Simulation summary

compound	space group	system	method	workfunction [eV]
Al<sub>3</sub>Cu	P-3m1, no. 164	(10-10) surface, 9.7 Å thick film	rSCAN	4.15